Formula; Method; Remark; Reaction threshold energy from thermochemistry at 0 K [eV]
gas-phase dissociative ionization e⁻ + HfF4(SMe2) → HfF3(SMe2)⁺ + F + 2 e⁻; ωB97M-V//ωB97X-D3(BJ); not checked against measurements; 12.67